Calculated properties

CuGe2LaMn (space group I-4m2), (103) slab, outermost layer Mn, subsurface Ge; r²SCAN; vacuum work function 3.53 eV
Cu2EuKTe4 (space group P4mm), (001) slab, outermost layer a half layer of K, subsurface Te; r2SCAN+rVV10; vacuum work function 2.69 eV
Bi3O2Sr6 (space group I4/mmm), (101) slab, outermost layer Sr, subsurface O; r2SCAN+rVV10; vacuum work function 3.08 eV
AlLa2Ni2Zn3 (space group Cm), (100) slab, outermost layer a half layer of La, subsurface La and ZnAl; r²SCAN; vacuum work function 2.47 eV
white tin (elemental tin), (100) slab, outermost layer Sn, subsurface Sn; r²SCAN; vacuum work function 4.18 eV [experimental value: work function = 4.4 eV ((100) face)]
CoDyIn5 (space group P4/mmm), (001) slab, outermost layer 2 In, subsurface Co; r²SCAN; vacuum work function 4.02 eV
Cr4GeTe8 (space group F-43m), (110) slab, outermost layer CrTe2, subsurface Cr2GeTe4; r2SCAN+rVV10; vacuum work function 5.12 eV
Sr2Au4GaSi3 (space group P-4m2), (001) surface, ending in Sr over Si; r²SCAN; vacuum work function 2.53 eV
Pt12Si5 (space group I4/m), (100) slab, outermost layer Si, subsurface Pt; r²SCAN; vacuum work function 5.02 eV
CoHfNbSi2 (space group C2/m), (001) slab, outermost layer Hf, subsurface Co; r²SCAN; vacuum work function 3.52 eV
Ir5RhW2 (space group Amm2), (100) slab, outermost layer WRhIr2, subsurface WIr3; r²SCAN; vacuum work function 5.37 eV
AuFNi (space group Cmc21), (021) slab, outermost layer a half layer of Au, subsurface F; r²SCAN; vacuum work function 5.79 eV
A15 SnZr3, (110) slab, outermost layer Sn, subsurface Zr; r²SCAN; vacuum work function 4.66 eV
InPt5Si (space group P4/mmm), (112) slab, outermost layer 2 Pt, subsurface PtInSi; r²SCAN; vacuum work function 5.14 eV
CaGe2PdPt (space group P4/nmm), (100) slab, outermost layer CaGe2PdPt, subsurface CaGe2PdPt; r²SCAN; vacuum work function 4.04 eV
AlSn3Zr5 (space group P63/mcm), (0001) slab, outermost layer Zr2Al, subsurface Zr3Sn3; r²SCAN; vacuum work function 3.27 eV